Computed values

1. tetragonal SrAg2S2 [I41/amd], +0.75% [100] uniaxial strain: hybrid DFT (HSE06) me* 0.28 m_e
2. AgInSe2 [P42/m]: LAK me* 0.42 m_e
3. magnesite (magnesium carbonate): vdW-DF2 me* 1.23 m_e
4. tetragonal Cs2AuH5 [I4mm], ε_biax = -2% in the (001) plane: DFT-PBEsol me* 0.69 m_e